- CuGaGe2P4 (I-42m): HSE06+D3 magnetic moment per atom 0.00 μB per atom